When LiYI4 [C2/m] is calculated with r2SCAN+D3(BJ) (remark: without LO-TO splitting), the highest Γ-point phonon frequency is 235 cm⁻¹. We ran vdW-DF3-opt1 on hR24-tungsten triboride [R-3m] and found that its electronic DOS in a window of about ±0.2 eV centered on the Fermi energy is 0.103 states/eV per atom. When TaAlN [P4/nmm] is calculated with HSE06, the mean atomic volume is 13 Å³/atom. We ran r²SCAN on Ta2NbRu [P4/mmm] (under biaxial strain of -1.5% in the (100) plane) and found that its lowest Γ-point phonon frequency excluding acoustic modes (imaginary reported as negative) is 124.7 cm⁻¹.